{"formula": "layer of atomic O on the Ru(0001) surface", "case": "15.7 O/nm²", "xc": "r2SCAN+rVV10 on rescaled rev-vdW-DF2 geometries", "remark": "the same calculation in rev-vdW-DF2 missed its lab check on pure metals", "integral adsorption energy per O atom relative to gaseous H2O − H2, negative if exothermic [eV]": 0.02}